Relaxed structures from a DFT study of these cases:
- an N vacancy with added 2 F near the interface of HfO2 on GaN(0001)
- an N vacancy near the interface of HfO2 on GaN(0001)

They can include metastable forms and reference structures, such as a clean host or a free molecule. Learned potentials proposed many of the starting structures, and made any amorphous part.

A periodic cell (F2Ga75H4Hf36N74O73, net moment 1 μB), relaxed in r2SCAN:
264
Lattice="11.4785 0 0 -0.4415 11.47 0 0.3635 -0.1144 23.3649" pbc="T T T"
N 6.716 0.409 0.07
N 8.943 2.589 0.051
N 5.778 3.354 0.058
N 2.561 3.963 0.1
N 10.978 4.717 0.126
N 4.898 6.359 0.091
N 1.834 7.014 0.12
N 10.252 7.866 0.09
N 0.996 10.242 0.1
N 0.566 1.57 0.154
N 8.013 5.623 0.248
N 6.999 8.623 0.196
N 4.167 9.332 0.205
N 9.325 10.914 0.314
N 3.668 0.961 0.353
Ga 4.37 4.548 0.703
Ga 0.559 8.419 0.693
Ga 8.813 9.067 0.713
Ga 8.48 0.834 0.769
Ga 10.728 2.898 0.79
Ga 7.545 3.773 0.764
Ga 1.26 5.254 0.785
Ga 9.836 6.099 0.811
Ga 5.842 10.069 0.832
Ga 2.798 10.579 0.753
Ga 5.391 1.608 0.865
Ga 2.242 2.184 0.875
Ga 6.633 6.844 0.928
Ga 3.556 7.586 0.87
Ga -0.342 11.37 0.974
N 8.466 0.747 2.736
N 7.573 3.799 2.736
N 4.443 4.553 2.699
N 1.356 5.301 2.749
N 0.513 8.376 2.697
N 8.88 9.121 2.711
N 2.728 10.652 2.745
N 5.376 1.524 2.795
N 2.264 2.237 2.812
N 10.675 2.984 2.764
N 9.775 6.085 2.763
N 6.666 6.838 2.832
N 3.578 7.601 2.803
N 5.827 9.961 2.785
N -0.378 11.4 2.869
Ga 6.712 0.258 3.418
Ga 3.606 0.962 3.398
Ga 0.501 1.732 3.45
Ga 8.9 2.519 3.394
Ga 5.796 3.318 3.384
Ga 2.696 4.037 3.381
Ga 11.079 4.782 3.39
Ga 8.02 5.57 3.416
Ga 4.891 6.31 3.407
Ga 1.796 7.087 3.385
Ga 10.22 7.878 3.365
Ga 7.13 8.649 3.399
Ga 4.058 9.405 3.382
Ga 0.98 10.126 3.408
Ga 9.306 10.897 3.4
N 5.801 3.291 5.341
N 2.707 4.037 5.343
N 10.207 7.865 5.34
N 4.047 9.394 5.343
N 6.701 0.223 5.362
N 3.599 0.969 5.354
N 0.497 1.739 5.393
N 8.894 2.507 5.36
N 11.084 4.793 5.357
N 8.013 5.571 5.37
N 4.917 6.325 5.356
N 1.813 7.091 5.367
N 7.128 8.628 5.359
N 0.95 10.143 5.365
N 9.323 10.906 5.356
Ga 8.461 0.719 6.003
Ga 5.37 1.494 5.963
Ga 2.274 2.248 5.98
Ga 10.653 3.017 6.019
Ga 7.57 3.784 5.988
Ga 4.47 4.548 5.984
Ga 1.371 5.288 5.969
Ga 9.779 6.083 6.002
Ga 6.683 6.848 5.996
Ga 3.606 7.614 5.95
Ga 0.476 8.374 5.981
Ga 8.887 9.132 6.014
Ga 5.809 9.906 5.986
Ga 2.716 10.654 5.987
Ga 11.089 11.416 5.992
N 5.377 1.476 7.908
N 2.275 2.253 7.934
N 7.573 3.778 7.945
N 4.472 4.549 7.935
N 3.605 7.611 7.93
N 5.797 9.896 7.94
N 2.701 10.648 7.943
N 8.463 0.699 7.959
N 10.663 3.017 7.991
N 1.374 5.297 7.963
N 9.779 6.079 7.974
N 6.676 6.852 7.964
N 0.471 8.365 7.97
N 8.888 9.136 7.978
N 11.091 11.421 7.953
Ga 1.83 7.098 8.352
Ga 3.612 0.973 8.529
Ga 5.793 3.257 8.537
Ga 6.688 0.2 8.576
Ga 0.524 1.724 8.583
Ga 8.882 2.48 8.569
Ga 2.72 4.029 8.574
Ga 11.087 4.81 8.638
Ga 8.004 5.57 8.581
Ga 4.911 6.322 8.582
Ga 10.181 7.856 8.647
Ga 7.117 8.644 8.618
Ga 4.042 9.399 8.579
Ga 0.931 10.155 8.58
Ga 9.346 10.909 8.643
F 2.007 7.166 10.395
N 6.693 0.189 10.527
N 3.641 0.955 10.453
N 8.862 2.445 10.544
N 5.789 3.241 10.468
N 2.754 4.012 10.525
N 7.983 5.56 10.536
N 4.026 9.407 10.542
N 0.916 10.157 10.529
N 0.557 1.73 10.561
N 11.073 4.772 10.633
N 4.889 6.314 10.558
N 10.123 7.86 10.61
N 7.081 8.665 10.577
N 9.366 10.916 10.621
Ga 7.533 3.757 11.045
Ga 2.371 2.196 11.126
Ga 10.631 2.957 11.061
Ga 6.693 6.868 11.139
Ga 2.691 10.682 11.116
Ga 8.424 0.654 11.183
Ga 5.387 1.474 11.151
Ga 4.517 4.503 11.189
Ga 3.765 7.677 11.249
Ga 11.559 -0.011 11.291
Ga 9.703 6.072 11.344
Ga 0.226 8.585 11.324
Ga 8.806 9.156 11.344
Ga 5.768 9.95 11.275
Ga 1.366 4.973 11.399
F 0.453 6.617 12.147
O 10.607 2.816 12.934
O 7.534 3.662 12.909
H 8.83 9.225 12.898
O 2.522 11.007 12.892
O 5.377 1.294 12.956
O 2.508 2.297 13.004
O 4.881 4.266 13.008
O 2.237 5.205 13.049
O 6.396 6.927 12.972
O 8.308 0.621 13.113
O 9.163 6.191 13.113
O 3.374 7.85 13.055
O 0.648 8.781 13.103
O 5.623 9.934 13.13
O 0.332 0.118 13.158
Hf 8.827 2.478 13.923
Hf 1.527 7.042 13.906
Hf 0.725 1.969 14.005
Hf 6.571 5.145 14.082
Hf 3.928 0.849 14.151
Hf 5.15 8.082 14.212
Hf 1.246 10.245 14.423
Hf 3.534 4.425 14.51
O 11.449 5.973 14.718
O 4.79 6.112 14.665
Hf 6.902 11.106 14.662
O 6.83 9.018 14.973
O 8.859 4.14 15.063
Hf 9.454 6.2 15.052
O 1.878 0.837 15.199
O 1.543 3.434 15.209
O 3.115 10.488 15.199
O 10.455 1.895 15.392
O 5.589 0.421 15.539
O 7.764 1.723 15.542
O 4.008 2.519 15.493
O 2.445 5.975 15.462
O 1.456 8.296 15.52
O 7.457 6.378 15.618
O 5.973 4.132 15.729
O 11.313 10.18 15.844
O 8.556 10.732 15.872
O 4.302 8.431 16.136
O 9.7 7.951 16.25
Hf 0.728 4.946 16.346
Hf 10.701 0.204 16.692
Hf 5.989 2.251 16.694
Hf 7.83 8.834 16.668
Hf 9.349 3.158 16.924
O 9.993 5.238 16.858
Hf 4.232 10.455 16.876
Hf 2.977 7.202 17.022
Hf 2.507 2.213 17.056
O 6.271 10.194 17.126
Hf -0.009 8.611 17.223
O 4.642 5.885 17.308
O 2.462 4.349 17.351
Hf 6.662 5.5 17.427
O 0.699 6.591 17.548
O 0.833 1.196 17.573
O 7.5 3.488 17.568
O 11.413 3.595 17.605
O 3.535 0.528 17.73
O 6.868 7.535 17.934
O 2.021 8.927 17.908
O 9.78 1.459 18.055
O 4.436 2.851 18.116
O 10.627 10.236 18.218
O 6.085 0.906 18.316
O 8.208 9.585 18.673
Hf 3.828 4.759 18.805
O 8.433 5.839 18.785
O 4.442 9.826 18.842
Hf 10.415 5.655 18.858
O 3.073 6.748 19.076
O 10.421 7.69 19.124
Hf 11.52 2.276 19.2
Hf 6.39 10.582 19.17
O 2.132 2.722 19.315
O 5.863 4.89 19.258
Hf 4.316 1.182 19.631
O 10.057 3.746 19.612
Hf 7.931 7.608 19.721
Hf 2.861 8.966 19.738
Hf 9.643 10.503 19.968
O 11.395 0.59 20.336
O 8.353 0.195 20.427
O 6.449 8.942 20.45
O 2.367 10.759 20.371
O 5.71 0.085 20.734
O 5.55 2.533 20.68
O 1.357 5.137 20.686
O 1.348 7.919 20.842
O 3.893 4.716 20.958
O 9.04 8.771 21.021
O 10.063 5.922 21.053
O 4.001 7.936 21.128
Hf 6.146 4.438 21.172
O 6.911 6.473 21.171
O 11.176 9.885 21.242
O 2.956 1.52 21.338
O 11.662 2.885 21.279
O 7.925 3.447 21.257
Hf 10.842 7.856 21.305
Hf 2.131 3.367 21.427
Hf 2.627 6.455 21.403
Hf 7.086 1.365 21.502
Hf 1.44 -0.031 21.628
Hf 9.975 3.946 21.655
Hf 5.786 8.028 22.058
H 8.269 5.755 22.624
H 3.994 0.952 22.699
H 9.794 10.8 22.667

A periodic cell (F2Ga75H4Hf36N74O73, net moment 1 μB), relaxed in r2SCAN:
264
Lattice="11.4785 0 0 -0.4415 11.47 0 0.3635 -0.1144 23.3649" pbc="T T T"
N 6.712 0.419 0.069
N 8.941 2.606 0.076
N 5.767 3.384 0.075
N 2.558 3.98 0.111
N 10.973 4.73 0.14
N 4.888 6.382 0.116
N 1.833 7.027 0.136
N 10.25 7.871 0.086
N 0.992 10.254 0.109
N 0.564 1.594 0.17
N 6.998 8.635 0.202
N 4.162 9.348 0.21
N 8.005 5.637 0.262
N 9.323 10.929 0.31
N 3.663 0.98 0.365
Ga 4.361 4.571 0.714
Ga 0.552 8.429 0.693
Ga 8.816 9.077 0.703
Ga 8.477 0.849 0.771
Ga 10.724 2.917 0.803
Ga 7.537 3.789 0.772
Ga 1.254 5.266 0.793
Ga 9.83 6.11 0.815
Ga 5.836 10.079 0.832
Ga 2.795 10.598 0.758
Ga 5.388 1.631 0.858
Ga 2.238 2.205 0.888
Ga 6.626 6.858 0.94
Ga 3.552 7.609 0.881
Ga -0.345 11.392 0.973
N 8.457 0.764 2.74
N 7.56 3.817 2.748
N 4.428 4.575 2.715
N 0.502 8.393 2.705
N 8.871 9.138 2.71
N 5.367 1.544 2.795
N 2.255 2.259 2.826
N 10.665 3.004 2.78
N 1.344 5.321 2.762
N 9.763 6.102 2.772
N 6.654 6.857 2.845
N 3.566 7.622 2.817
N 5.818 9.978 2.789
N 2.718 10.672 2.753
N -0.388 11.419 2.871
Ga 6.7 0.278 3.417
Ga 3.596 0.984 3.403
Ga 8.888 2.537 3.399
Ga 5.78 3.337 3.389
Ga 2.682 4.059 3.396
Ga 11.069 4.802 3.401
Ga 8.007 5.588 3.423
Ga 4.878 6.33 3.418
Ga 1.784 7.105 3.395
Ga 10.207 7.896 3.368
Ga 7.122 8.668 3.402
Ga 4.048 9.425 3.389
Ga 0.969 10.146 3.409
Ga 9.296 10.913 3.398
Ga 0.491 1.751 3.458
N 5.776 3.315 5.347
N 10.189 7.884 5.344
N 4.033 9.415 5.349
N 6.683 0.245 5.359
N 3.581 0.994 5.36
N 0.482 1.762 5.4
N 8.877 2.529 5.364
N 2.684 4.064 5.359
N 11.069 4.817 5.368
N 7.994 5.593 5.377
N 4.897 6.346 5.368
N 1.795 7.111 5.38
N 7.115 8.649 5.364
N 0.933 10.166 5.367
N 9.308 10.924 5.355
Ga 11.513 -0.03 5.994
Ga 8.445 0.736 6.001
Ga 5.353 1.516 5.969
Ga 2.256 2.275 5.997
Ga 10.636 3.041 6.028
Ga 7.546 3.804 5.99
Ga 4.444 4.569 6.003
Ga 1.35 5.31 5.996
Ga 9.76 6.102 6.008
Ga 6.663 6.87 6.003
Ga 3.588 7.636 5.958
Ga 0.456 8.398 5.981
Ga 8.873 9.152 6.021
Ga 5.796 9.929 5.988
Ga 2.701 10.678 5.988
N 11.51 -0.023 7.949
N 8.445 0.713 7.948
N 5.358 1.499 7.908
N 2.254 2.29 7.946
N 7.539 3.798 7.939
N 3.581 7.636 7.937
N 5.784 9.92 7.937
N 2.685 10.67 7.938
N 10.644 3.046 7.99
N 4.431 4.573 7.951
N 1.344 5.33 7.995
N 9.751 6.098 7.97
N 6.646 6.875 7.969
N 0.446 8.392 7.963
N 8.876 9.152 7.987
Ga 1.804 7.133 8.349
Ga 3.591 1 8.529
Ga 6.672 0.226 8.583
Ga 0.501 1.751 8.596
Ga 8.859 2.499 8.558
Ga 5.756 3.283 8.553
Ga 2.684 4.061 8.641
Ga 7.975 5.587 8.575
Ga 4.881 6.34 8.596
Ga 7.101 8.669 8.624
Ga 4.031 9.426 8.58
Ga 0.91 10.187 8.574
Ga 11.051 4.834 8.68
Ga 10.163 7.863 8.65
Ga 9.326 10.932 8.652
N 3.616 0.977 10.441
F 1.914 7.413 10.389
N 6.677 0.217 10.524
N 8.825 2.459 10.495
N 5.731 3.279 10.477
N 7.936 5.575 10.521
N 4.034 9.439 10.531
N 0.896 10.184 10.511
N 0.536 1.747 10.551
N 2.689 4.053 10.588
N 11.001 4.804 10.648
N 4.839 6.342 10.565
N 10.151 7.836 10.623
N 7.083 8.686 10.577
N 9.344 10.927 10.625
Ga 7.499 3.755 11.018
Ga 2.344 2.224 11.133
Ga 10.6 2.962 11.103
Ga 6.66 6.889 11.119
Ga 2.678 10.705 11.092
Ga 8.412 0.68 11.204
Ga 5.358 1.499 11.153
Ga 11.539 0.005 11.294
Ga 4.454 4.539 11.268
Ga 9.653 6.058 11.338
Ga 3.759 7.726 11.262
Ga 0.289 8.559 11.251
Ga 5.771 9.984 11.288
Ga 8.822 9.159 11.352
Ga 1.328 5.051 11.576
O 10.354 2.227 12.809
F 0.624 3.78 12.828
O 5.346 1.287 12.946
O 7.575 3.624 12.869
O 6.422 6.929 12.948
H 8.871 9.185 12.902
O 2.582 10.859 12.888
O 2.566 2.111 12.988
O 5.017 4.285 13.036
O 0.664 8.569 13.026
O 0.392 0.008 13.138
O 8.18 0.541 13.124
O 2.615 5.299 13.092
O 9.097 6.129 13.114
O 3.434 7.911 13.062
O 5.649 9.924 13.142
Hf 0.71 1.966 13.923
Hf 8.747 2.383 13.945
Hf 1.649 6.942 13.868
Hf 6.726 5.166 14.033
Hf 3.889 0.807 14.12
Hf 5.184 8.094 14.214
Hf 1.244 10.164 14.37
Hf 3.792 4.468 14.644
O 0.035 5.901 14.63
O 4.932 6.16 14.719
Hf 6.894 11.044 14.712
O 8.852 4.114 15.018
Hf 9.53 6.174 15.044
O 6.891 8.96 14.964
O 1.825 0.783 15.149
O 3.067 10.469 15.23
O 1.56 3.315 15.28
O 10.444 1.906 15.399
O 5.573 0.376 15.529
O 4.046 2.458 15.519
O 2.505 5.923 15.497
O 1.492 8.233 15.481
O 7.753 1.651 15.602
O 5.941 4.107 15.639
O 7.54 6.346 15.642
O -0.143 10.122 15.827
O 8.601 10.687 15.887
O 4.316 8.421 16.133
O 9.743 7.91 16.235
Hf 0.775 4.889 16.308
Hf 10.756 0.188 16.651
Hf 5.975 2.21 16.677
Hf 7.875 8.789 16.666
O 10.03 5.201 16.808
Hf 9.358 3.128 16.903
Hf 4.22 10.441 16.865
Hf 2.508 2.19 17.02
Hf 2.987 7.193 17.02
O 6.294 10.169 17.085
Hf 0.023 8.578 17.21
O 4.636 5.823 17.288
O 2.472 4.298 17.366
Hf 6.665 5.483 17.4
O 7.488 3.488 17.513
O 0.728 6.554 17.509
O 0.845 1.193 17.583
O 3.527 0.494 17.745
O 11.418 3.624 17.655
O 6.865 7.507 17.936
O 2.031 8.907 17.903
O 9.804 1.44 18.035
O 4.442 2.82 18.127
O 10.648 10.215 18.2
O 6.078 0.866 18.301
O 8.463 5.82 18.742
O 8.222 9.538 18.664
Hf 3.833 4.725 18.811
Hf 10.446 5.608 18.823
O 4.463 9.774 18.824
O 3.094 6.726 19.075
O 10.484 7.648 19.11
Hf 6.399 10.541 19.135
Hf 11.517 2.26 19.202
O 5.879 4.87 19.251
O 2.132 2.724 19.354
Hf 4.309 1.153 19.62
O 10.038 3.72 19.621
Hf 7.936 7.563 19.718
Hf 2.878 8.935 19.732
Hf 9.664 10.47 19.943
O 11.399 0.57 20.344
O 8.362 0.158 20.403
O 6.466 8.917 20.445
O 2.379 10.733 20.362
O 5.717 0.046 20.712
O 5.553 2.498 20.684
O 1.358 5.135 20.724
O 1.376 7.901 20.854
O 3.907 4.696 20.965
O 10.05 5.904 21.041
O 9.059 8.733 20.995
O 4.016 7.92 21.135
Hf 6.147 4.401 21.16
O 6.91 6.449 21.182
O 11.19 9.853 21.226
O 11.649 2.876 21.287
O 7.923 3.407 21.263
Hf 10.862 7.821 21.282
O 2.954 1.49 21.351
Hf 2.119 3.345 21.428
Hf 2.649 6.435 21.427
Hf 7.091 1.315 21.473
Hf 1.451 -0.059 21.615
Hf 9.963 3.937 21.652
Hf 5.797 8.022 22.055
H 8.257 5.764 22.637
H 3.971 0.973 22.711
H 9.79 10.823 22.663

A periodic cell (F2Ga75H4Hf36N74O73, charge -1), relaxed in r2SCAN:
264
Lattice="11.4785 0 0 -0.4415 11.47 0 0.3635 -0.1144 23.3649" pbc="T T T"
N 6.708 0.41 0.067
N 8.941 2.595 0.077
N 5.766 3.366 0.076
N 2.559 3.967 0.107
N 10.973 4.721 0.143
N 4.89 6.37 0.111
N 1.83 7.016 0.122
N 10.245 7.863 0.087
N 0.988 10.243 0.109
N 0.556 1.579 0.178
N 6.993 8.627 0.203
N 4.158 9.34 0.21
N 8.002 5.626 0.26
N 9.318 10.918 0.309
N 3.661 0.967 0.372
Ga 4.362 4.558 0.706
Ga 0.548 8.417 0.689
Ga 8.811 9.068 0.703
Ga 8.472 0.839 0.769
Ga 10.723 2.906 0.806
Ga 7.533 3.777 0.769
Ga 1.255 5.256 0.786
Ga 9.827 6.101 0.812
Ga 5.831 10.071 0.832
Ga 2.79 10.587 0.76
Ga 5.385 1.618 0.863
Ga 2.234 2.192 0.886
Ga 6.623 6.848 0.937
Ga 3.55 7.598 0.87
Ga -0.351 11.378 0.976
N 8.45 0.754 2.739
N 7.553 3.808 2.745
N 4.422 4.564 2.708
N 0.496 8.384 2.7
N 8.864 9.13 2.708
N 5.359 1.534 2.799
N 2.247 2.249 2.824
N 10.659 2.994 2.781
N 1.338 5.312 2.755
N 9.755 6.093 2.768
N 6.649 6.849 2.84
N 3.56 7.613 2.808
N 5.812 9.971 2.788
N 2.71 10.664 2.753
N -0.396 11.408 2.872
Ga 6.693 0.27 3.421
Ga 3.588 0.976 3.409
Ga 8.88 2.528 3.401
Ga 5.773 3.329 3.391
Ga 2.676 4.05 3.393
Ga 11.062 4.793 3.398
Ga 8 5.578 3.423
Ga 4.871 6.32 3.411
Ga 1.778 7.096 3.391
Ga 10.199 7.886 3.364
Ga 7.114 8.659 3.402
Ga 4.04 9.417 3.385
Ga 0.961 10.136 3.41
Ga 9.289 10.904 3.403
Ga 0.485 1.74 3.461
N 5.763 3.309 5.347
N 10.176 7.876 5.334
N 4.023 9.414 5.341
N 6.672 0.242 5.361
N 3.568 0.988 5.364
N 0.473 1.752 5.401
N 8.863 2.521 5.363
N 2.673 4.056 5.352
N 11.056 4.808 5.361
N 7.981 5.583 5.373
N 4.89 6.336 5.356
N 1.785 7.104 5.372
N 7.105 8.643 5.362
N 0.924 10.159 5.363
N 9.3 10.917 5.358
Ga 3.585 7.632 5.945
Ga 8.436 0.729 6.006
Ga 5.34 1.512 5.977
Ga 2.245 2.273 6.007
Ga 10.625 3.03 6.027
Ga 7.532 3.795 5.997
Ga 4.43 4.565 6.005
Ga 1.337 5.3 5.994
Ga 9.747 6.095 6.006
Ga 6.651 6.863 6.004
Ga 0.441 8.392 5.976
Ga 8.864 9.144 6.025
Ga 5.785 9.925 5.988
Ga 2.687 10.67 5.997
Ga 11.065 11.43 6.006
N 8.434 0.705 7.949
N 5.339 1.5 7.914
N 7.518 3.79 7.944
N 4.41 4.575 7.948
N 3.582 7.637 7.905
N 0.425 8.383 7.943
N 5.773 9.921 7.932
N 2.664 10.664 7.946
N 11.504 -0.038 7.958
N 2.239 2.295 7.952
N 10.628 3.029 7.98
N 1.32 5.324 7.981
N 9.728 6.094 7.96
N 6.631 6.873 7.966
N 8.869 9.145 7.987
Ga 1.798 7.13 8.306
Ga 3.568 1 8.54
Ga 6.658 0.228 8.585
Ga 0.489 1.74 8.606
Ga 8.844 2.492 8.567
Ga 5.728 3.287 8.572
Ga 7.956 5.582 8.579
Ga 4.863 6.339 8.599
Ga 7.09 8.668 8.621
Ga 4.019 9.422 8.581
Ga 0.893 10.159 8.607
Ga 2.663 4.074 8.667
Ga 11.02 4.821 8.674
Ga 10.155 7.852 8.663
Ga 9.318 10.925 8.661
F 2.005 7.518 10.23
N 3.578 0.992 10.448
N 6.66 0.23 10.521
N 8.803 2.449 10.498
N 5.684 3.297 10.494
N 7.895 5.571 10.519
N 4.035 9.46 10.53
N 0.874 10.111 10.546
N 0.519 1.722 10.555
N 2.634 4.113 10.607
N 10.922 4.774 10.613
N 4.821 6.353 10.564
N 10.132 7.816 10.634
N 7.076 8.696 10.567
N 9.334 10.922 10.631
Ga 7.466 3.745 11.02
Ga 5.327 1.509 11.149
Ga 2.311 2.281 11.131
Ga 10.592 2.955 11.095
Ga 6.634 6.901 11.102
Ga 2.649 10.706 11.092
Ga 8.399 0.678 11.201
Ga 3.74 7.739 11.246
Ga 11.545 -0.036 11.311
Ga 4.392 4.574 11.336
Ga 9.615 6.035 11.332
Ga 0.331 8.408 11.31
Ga 8.825 9.15 11.348
Ga 5.766 9.996 11.279
Ga 1.22 5.261 11.549
O 10.383 2.274 12.826
F 0.701 3.805 12.777
O 5.355 1.31 12.942
O 7.623 3.632 12.863
O 6.436 6.983 12.933
H 8.857 9.179 12.9
O 2.6 10.856 12.892
O 2.577 2.093 12.975
O 8.202 0.556 13.126
O 5.13 4.338 13.056
O 9.039 6.098 13.13
O 3.449 7.927 13.058
O 0.668 8.588 13.093
O 5.669 9.961 13.137
O 0.4 0.017 13.157
O 2.784 5.264 13.18
Hf 1.706 6.892 13.826
Hf 0.742 1.997 13.904
Hf 8.771 2.396 13.948
Hf 6.815 5.221 13.998
Hf 3.896 0.818 14.111
Hf 5.197 8.138 14.199
Hf 1.265 10.155 14.373
O 0.062 5.893 14.635
Hf 3.908 4.541 14.699
Hf 6.915 11.061 14.709
O 5.029 6.225 14.759
O 8.87 4.127 15.027
Hf 9.575 6.185 15.049
O 6.907 8.98 14.954
O 1.866 0.806 15.15
O 3.098 10.471 15.228
O 1.503 3.293 15.32
O 10.44 1.904 15.412
O 5.593 0.393 15.522
O 4.075 2.486 15.513
O 2.522 5.925 15.532
O 1.512 8.219 15.505
O 7.77 1.659 15.609
O 6.02 4.134 15.632
O 7.594 6.39 15.664
O -0.112 10.144 15.842
O 8.616 10.684 15.889
O 4.339 8.445 16.143
O 9.768 7.928 16.229
Hf 0.793 4.901 16.322
Hf 10.755 0.195 16.645
Hf 5.992 2.226 16.661
Hf 7.879 8.771 16.653
O 10.038 5.209 16.811
Hf 9.371 3.136 16.906
Hf 4.245 10.469 16.862
Hf 2.512 2.182 16.983
Hf 2.995 7.238 17.003
O 6.316 10.172 17.085
Hf 0.038 8.586 17.202
O 4.633 5.794 17.258
O 2.464 4.271 17.386
Hf 6.68 5.481 17.378
O 7.505 3.487 17.53
O 0.715 6.559 17.545
O 0.845 1.209 17.58
O 3.524 0.495 17.738
O 11.417 3.661 17.701
O 6.864 7.506 17.939
O 2.026 8.921 17.918
O 9.819 1.445 18.047
O 4.465 2.832 18.114
O 10.654 10.218 18.206
O 6.062 0.855 18.281
O 8.472 5.812 18.745
O 8.228 9.532 18.662
Hf 3.835 4.736 18.796
Hf 10.461 5.594 18.833
O 4.47 9.77 18.818
O 3.12 6.742 19.062
O 10.441 7.642 19.13
Hf 6.401 10.543 19.133
Hf 11.529 2.256 19.202
O 5.886 4.89 19.24
O 2.184 2.67 19.365
Hf 4.294 1.186 19.597
O 10.035 3.704 19.642
Hf 7.957 7.565 19.702
Hf 2.887 8.947 19.732
Hf 9.663 10.472 19.941
O 8.354 0.163 20.399
O 11.388 0.577 20.36
O 6.469 8.92 20.443
O 2.364 10.733 20.359
O 5.707 0.061 20.701
O 5.553 2.513 20.668
O 1.387 5.118 20.665
O 1.368 7.892 20.837
O 3.922 4.705 20.963
O 9.053 8.743 21.009
Hf 6.153 4.415 21.14
O 10.074 5.889 21.058
O 4.014 7.919 21.142
O 6.925 6.454 21.179
O 11.191 9.853 21.224
O 11.678 2.884 21.29
O 7.922 3.409 21.269
Hf 10.854 7.825 21.279
O 2.963 1.476 21.38
Hf 2.147 3.339 21.413
Hf 2.645 6.436 21.404
Hf 7.077 1.319 21.47
Hf 1.446 -0.056 21.62
Hf 9.969 3.925 21.657
Hf 5.806 8.016 22.044
H 8.255 5.752 22.635
H 3.969 0.958 22.718
H 9.786 10.81 22.663
